Computed values

We ran LAK with a full core hole on r²SCAN geometries on an O atom (neighbours Ga at 1.84 Å (which has 4 O), Zn at 1.98 Å (4 O), In at 2.17 Å (5 O), Ga at 2.27 Å (5 O)) in amorphous InGaZnO4 of low density (5.53 g/cm³) (defect-free, quenched sample 1, 1 eV broadening, energy scale calibrated to ZnO's measured peak) (remark: not checked against measurements; a learned potential made the glass) and found that its oxygen K-edge photoabsorption cross section at peak 1 of 3 is 1.13 Mb, its O K-edge XANES peak height (absolute cross section, 2nd of 3 peaks) is 0.57 Mb and its O K-edge XAS peak height (absolute cross section, 3rd of 3 peaks) is 0.63 Mb.

We ran transition-state theory on optB88-vdW//r²SCAN+rVV10 on bis(acetylacetonato)dioxomolybdenum adsorbed on amorphous MoO3 slab with a surface OH density of 4.1 per nm², modeling the native oxide on molybdenum (A = 1.46 nm² per cell) (remark: not checked against measurements; one patch of a glass that a learned potential made) and found that its kB T² d ln k_des/dT for molecular desorption at 250 °C is 1.85 eV, its log10 of the first-order rate constant for molecular desorption in s⁻¹ at 150 °C is -2.9, its log10 of the first-order rate constant for molecular desorption in s⁻¹ at 250 °C is 1.3, its log10 of the first-order rate constant for molecular desorption in s⁻¹ at 350 °C is 4.2 and its log10 of the first-order rate constant for molecular desorption in s⁻¹ at 450 °C is 6.2.

When one He atom in organosilica glass (SiCOH) with Si:CH3 = 3:1 (model composition Si30C10O55H30) (lowest-energy solute site in one amorphous cell, centred 3.09 Å from the nearest atom of the solute-free host, minimum solute–host separation r(He–H) = 3.10 Å) is calculated with PBE0-D3(BJ) on r²SCAN+rVV10 geometries (remark: not checked against measurements; the glass is a bond-switching model), the incorporation energy E_inc (free-gas reference, negative means bound) is -0.04 eV.

We ran HSE06 on r²SCAN geometries on an O atom (neighbours Zn at 1.94 Å (which has 3 O), Zn at 1.96 Å (4 O), Zn at 1.97 Å (4 O), Zn at 2.06 Å (4 O); 3.21 Å from the defect) at an O vacancy (charge +1; the missing O was bonded to 4 Zn; nearest metals Zn at 1.8 Å, Zn at 2.0 Å, Zn at 2.2 Å, Zn at 2.7 Å and Zn at 3.6 Å) in amorphous oxide of Ga and Zn in the atomic ratio 1:5 (remark: not checked against measurements; a learned potential made the glass; this form is never the stable one in HSE06) and found that its A_iso(¹⁷O) is -37.4 MHz, its smallest-magnitude principal value of the ¹⁷O hyperfine tensor is -28.7 MHz, its intermediate-magnitude principal value of the ¹⁷O hyperfine tensor is -29.1 MHz and its principal ¹⁷O HFCC (largest in magnitude) is -54.5 MHz.

When the dissociation of adsorbed CHNH2 into adsorbed NH2 and CH on Si-terminated ZrSi2(021) (lattice parameters c < a < b) is calculated with r²SCAN+rVV10//rev-vdW-DF2 (remark: the same calculation in rev-vdW-DF2 missed its lab check), the activation energy from the adsorbed reactant is 1.42 eV.

When the etch step *OH + *OH → *O + H2O(g) (H2O forming from OH and a neighbouring OH; once the site has reacted with 2 HBr) on bare (110) surface of rutile TiO2 (surface area of 1.15 nm² per cell) is calculated with RPBE//r²SCAN+rVV10 (remark: not checked against measurements; sensitive to the slab's thickness; the initial surface may have a lower form), the E_rxn to the isolated products is 1.03 eV and the ΔE_rxn before desorption of the products is 0.28 eV.

When SiCl2OCH3_ads → SiClOCH3_ads + Cl_ads on silicon-terminated NbSi2(10-12) is calculated with rev-vdW-DF2 (remark: this method missed its lab check; the surface itself rearranges), the activation energy from the adsorbed reactant is 0.41 eV.

When antipolar orthorhombic (Pbca) HfO2 with Mg on 3.12% of the cation sites and compensating vacancies on 1.56% of the O sites (clamped to the polar phase's (111) plane at -2% biaxial strain, in its own lowest orientation, one quasi-random Hf31MgO63 cell) is calculated with HSE06 on r²SCAN+rVV10 geometries (remark: not checked against measurements), the E_HOMO − E_HOMO(polar Pca2_1 film), anion-aligned is -0.09 eV and the CBM relative to the polar Pca21 film's CBM, anion-aligned is 0.04 eV.

When the reaction CoH* + H* → Co* + H2* on Si-terminated CoSi2(111) is calculated with r²SCAN+rVV10//rev-vdW-DF2 (remark: this method puts whole depositions too far uphill), the reaction energy with each species adsorbed separately is 0.56 eV.

We ran r²SCAN ΔSCF on r²SCAN+rVV10 geometries on a C atom (in a molecule with no bond to the surface; bonded to N and 2 C; C-N 1.38 Å, C-C 1.40 to 1.41 Å) of intact adsorbed benzotriazole on amorphous SiO2 surface at a coverage of 4.1 Si-CH3 groups per nm² (at a coverage of 0.69/nm²) (remark: not checked against measurements; one small patch, and a learned potential made the glass) and found that its core-level C 1s binding-energy shift (relative to C bonded to N and 2 C in gaseous benzotriazole, 1.38, 1.40 and 1.41 Å from its heavy neighbours) is -1.20 eV, its initial-state part of the C 1s shift (relative to C bonded to N and 2 C in gaseous benzotriazole, 1.38, 1.40 and 1.41 Å from its heavy neighbours) is -0.34 eV and its final-state (screening) part of the C 1s shift (relative to C bonded to N and 2 C in gaseous benzotriazole, 1.38, 1.40 and 1.41 Å from its heavy neighbours) is -0.86 eV.

We ran B3LYP-D4/C-PCM on the third intermediate in the aqueous cleavage of the Si-N bond of Si(OH)3-NH2 (a cluster model of silicon nitride) by OH⁻ (3 further explicit waters, etchant at 1 mol/L, associative path; at this point: adduct) and found that its d(Si–N) for the bond to the leaving group is 2.069 Å.

When polar orthorhombic (Pca21) ZrO2 with Mg on 3.12% of the cation sites and compensating vacancies on 1.56% of the O sites ((111) film at +1% biaxial strain, one quasi-random Zr31MgO63 cell, lowest unconstrained path found for polarization reversal in 32 formula units) is calculated with r²SCAN+rVV10 (remark: not checked against measurements; its saddle is one of uniform reversal), the energy barrier for polarization reversal is 23.8 meV per formula unit.

When the reaction Al(CH3CH(CH2)CH3)2(N(CH3)2)* → Al(CH3CH(CH2)CH3)(N(CH3)2)* + CH3CH(CH2)CH3* on Al-terminated Al3Ti(110) is calculated with r²SCAN+rVV10//rev-vdW-DF2 (remark: this method puts whole depositions too far uphill), the reaction energy with each species adsorbed separately is -0.30 eV.

We ran PBEsol on HSE06 geometries on the model's 5 O atoms bonded to two Zn, one Ga and one In in the amorphous InGa3Zn2O8 in a stack of amorphous HfO2 on amorphous InGa3Zn2O8 (remark: atoms' shifts narrowly missed their lab check; one small model of the interface) and found that its average initial-state binding-energy shift ΔEB of the O 1s level from its mean in the interior of the amorphous InGa3Zn2O8 is -0.07 eV, its initial-state O 1s XPS shift (minimum, referenced to the average peak position inside the amorphous InGa3Zn2O8 film) is -0.33 eV and its O 1s ΔBE_max (initial state, vs. a-InGa3Zn2O8 interior mean) is 0.23 eV.

We ran transition-state theory on ωB97M-V//r²SCAN+rVV10 on the reaction O-H* + SiMe3(NMe2) → O-SiMe3* + HNMe2 (SiMe3(NMe2) = (dimethylamino)trimethylsilane) on hydroxylated h-La2O3(0001) with 10.0 OH nm⁻² (1.20 nm² surface unit cell, gas-phase pressure of 10 Pa) (remark: not checked against measurements; the slab has a lower form; the surface has many forms, and lower ones may exist) and found that its Arrhenius desorption energy E_des of the gaseous product, T = 250 °C is 0.54 eV and its 250 °C desorption rate constant of the gaseous product, as log10(k/s⁻¹) is 11.1.

We ran HISS on interstitial O near the interface of amorphous HfO2 on amorphous In3GaZn2O8 (5.8 Å into the amorphous In3GaZn2O8 from interface 2, bonded to 1 O at charge +2, bonded to 1 Ga + 2 In + 1 Zn at charge -2) (remark: one site in one model; a metastable level in HSE06; the defect moves or rebonds away from this site; not converged with the cell's size; the same calculation in HSE06 missed its lab check) and found that its (+1/0) charge transition level above the VBM of amorphous In3GaZn2O8 is 1.14 eV and its (-1/-2) charge transition level above the VBM of amorphous In3GaZn2O8 is 1.73 eV.